With r²SCAN, we obtain for an O atom (bonded to 2 Ga and 1 Zn; 3.91 Å from the defect) at an O vacancy holding one H (charge -1; as H on metal; the missing O was bonded to 1 Ga and 3 Zn; nearest metals Ga at 1.6 Å, Zn at 1.6 Å, Ga at 2.0 Å, Ga at 3.2 Å and Ga at 3.3 Å) in a-InGaZnO (In:Ga:Zn = 1:3:2) (remark: such values missed their lab check; a learned potential made the glass; it may ionize in a larger cell; metals trap two of the electrons, and in HSE06 such forms are almost never as stable as charge +1) an oxygen-17 quadrupolar coupling C_Q of 5.95 MHz and a ηQ of 0.81.
With r²SCAN, we obtain for an O atom (bonded to 1 In, 1 Ga and 2 Zn; to 1 Ga and 2 Zn without the defect; 3.12 Å from the defect) at interstitial H (charge -1; as a hydroxyl; nearest metals Ga at 2.4 Å, In at 2.6 Å, In at 2.6 Å, Zn at 3.0 Å and Ga at 3.2 Å) in non-crystalline InGaZnO4 formed by cooling at 270 kelvin per picosecond (remark: such values missed their lab check; a learned potential made the glass; it may ionize in a larger cell; metals trap two of the electrons, and in HSE06 such forms are almost never as stable as charge +1; includes a lasting rearrangement of the glass) an oxygen-17 quadrupolar coupling C_Q of -3.63 MHz and a ηQ of 0.72.
With LAK on r2SCAN geometries, we obtain for an O atom (bonded to 3 In; 3.11 Å from the defect) at an O vacancy (charge 0; the missing O was bonded to 3 In and 1 Zn; nearest metals Zn at 1.9 Å, In at 2.0 Å, In at 2.1 Å, In at 2.3 Å and In at 3.7 Å) in a-InGaZnO (In:Ga:Zn = 4:1:1) (remark: such values missed their lab check; a learned potential made the glass; it may ionize in a larger cell) an oxygen-17 quadrupolar coupling C_Q of 4.40 MHz.
With LAK on r2SCAN geometries, we obtain for an O atom (bonded to 1 In, 1 Ga and 1 Zn; 2.93 Å from the defect) at interstitial H (charge +1; as a hydroxyl; nearest metals Ga at 2.4 Å, In at 2.6 Å, In at 2.9 Å, Zn at 3.0 Å and Ga at 3.1 Å) in a-InGaZnO (In:Ga:Zn = 2:3:1) (remark: such values missed their lab check; a learned potential made the glass; includes a lasting rearrangement of the glass) an oxygen-17 quadrupolar coupling C_Q of 5.14 MHz.
With LAK on r2SCAN geometries, we obtain for an O atom (bonded to 2 In and 2 Zn at 1.90 to 2.18 Å) in a-InGaZnO (In:Ga:Zn = 3:1:2) (pristine, quenched model 6) (remark: such values missed their lab check; a learned potential made the glass; the sign means little, as η is near 1) an oxygen-17 quadrupolar coupling C_Q of -2.21 MHz.
With r²SCAN, we obtain for an O atom (bonded to 1 In, 1 Ga and 2 Zn at 1.91 to 2.16 Å) in a-InGaZnO (In:Ga:Zn = 2:2:1) (pristine, quenched model 6) (remark: such values missed their lab check; a learned potential made the glass) an oxygen-17 quadrupolar coupling C_Q of 1.89 MHz and a ηQ of 0.82.